| Crystal | Symmetry | System | Method | Remark | Result |
|---|---|---|---|---|---|
| GaAs (gallium arsenide) | - | boron-vacancy pair (BGa–VAs), charge +3, atom: Ga with 3 As at 2.39 Å, 3.0 Å from the defect | r2SCAN ΔSCF | such values missed their lab check, which had only other elements; one k-point can split like atoms by about 0.3 eV | initial-state contribution to the Ga 2p core-level shift relative to the perfect crystal 1.19 eV |
| gas-phase ligand-exchange reaction Al(CH3)2Cl + SiH(CH3)3 → AlH(CH3)Cl + Si(CH3)4 | - | - | PBE0-D3(BJ)//ωB97X-D3(BJ) | not checked against measurements | enthalpy barrier at 298 K with respect to the free reactants on the singlet potential energy surface 80.8 kJ/mol |
| rutile germanium dioxide | No. 136 | zinc-on-germanium substitution (ZnGe), charge +1, spin 3/2, about C2h symmetry, nucleus: O with 2 Ge at 1.84 to 1.89 Å and 1 Zn at 1.95 Å, 2.53 Å from the atom with the most spin, mean of 2 alike | DD-PBE0 on HSE06 geometries | - | Fermi contact hyperfine coupling a_iso of ¹⁷O -10.9 MHz; axial component of the ¹⁷O hyperfine tensor, (A∥ − A_iso)/2 -11.1 MHz; quadrupolar coupling constant χ of oxygen-17 9.28 MHz; spin density integrated over the atom's Voronoi cell 0.200 electrons |
| C | Fd-3m | Si on C's site next to a vacancy of C, charge +1, spin 1/2, about C2h symmetry, nucleus: C with 4 C at 1.53 to 1.54 Å, 2.46 Å from the atom with the most spin, mean of 4 alike | HSE06 | - | A(¹³C) principal value (smallest in magnitude) 4.37 MHz; principal ¹³C hyperfine coupling constant of intermediate magnitude 4.49 MHz; largest-magnitude principal value of the ¹³C hyperfine tensor 12.8 MHz; core-polarization correction to the ¹³C Fermi-contact hyperfine coupling -2.76 MHz |